Calculated properties

Calculations on the carbon self-interstitial adjacent to a vanadium-on-silicon substitution in 4H-SiC (P6₃mc) (4H polytype, charge -1, on the Si site with 4 C at 1.88 to 1.89 Å and the C site with 4 Si at 1.89 Å, atom: V with 5 C at 1.63 to 2.47 Å, part of the defect) with PBEsol ΔSCF on r2SCAN geometries (remark: such values missed their lab check, which had only other elements; less sure, as charge may have moved towards the hole) yield a V 2p core-level binding-energy shift relative to vanadium (V) on the Si site at charge +1 of -3.16 eV.